Bi substitutional at the W site of freestanding single-layer 2H-WS<sub>2</sub> by HSE06 (remark: such values missed their lab check) -> donor level (0/+1) above E<sub>v</sub> 0.18 eV, donor level (0/+1) below E<sub>c</sub> 2.18 eV, (+1/0) charge transition level relative to the vacuum level -5.94 eV, acceptor level (-1/0) above E<sub>v</sub> 1.15 eV, acceptor level (-1/0) below E<sub>c</sub> 1.21 eV, (0/-1) charge transition level relative to the vacuum level -4.96 eV
interstitial O in amorphous In-Ga oxide (In:Ga = 3:1), at a site where it rests at charge 0 as a peroxide ion, with O bonded to Ga at 2.03 Å, Ga at 2.03 Å, In at 2.22 Å, and O bonded to In at 2.25 Å, In at 2.29 Å by HSE06 (remark: a learned potential made the glass; not checked against measurements, and a related check on crystals missed; one site in one model) -> transition level (-2/0) above E<sub>v</sub> 1.57 eV